DFT results

* Ca$_3$Sb$_4$ in Cmcm, #63: r²SCAN+rVV10 d$_{NN}$(Sb–Sb) 3.06 Å, distance between the nearest calcium and antimony atoms 3.16 Å
* TiPdZn in P6$_3$/mmc, #194: r2SCAN distance between the nearest palladium and zinc atoms 2.55 Å, d$_{NN}$(Ti–Ti) 2.62 Å